Bi substituting for Ta in TaSe2 (P63/mmc) (1 in 8) was studied in PBE (remark: doubtful), where its mean density of states in a window of roughly ±0.4 eV centred on E<sub>F</sub> equals 0.557 states/eV per atom.

Within r²SCAN+D3(BJ)-ATM, a zinc substitutional on germanium (Zn<sub>Ge</sub>) in TiGeSi (F222) (substituted fraction x = 1/12) is found to have a mean density of states in a window of roughly ±0.4 eV centred on E<sub>F</sub> of 0.390 states/eV per atom.